At the r²SCAN+rVV10 with HSE06 band edges level, the antimony telluride monolayer/antimony(01-12) interface (remark: this method failed a lab check: a barrier's change between two contacts, against spectra) shows an n-type barrier height of -0.159 eV and a p-type barrier height of 0.893 eV.
At the r²SCAN with hybrid band edges level, the 4H-SiC/strontium pyrotantalate interface (remark: a learned potential made the glass) shows a valence band offset (VBO, barrier for holes) of 2.72 eV.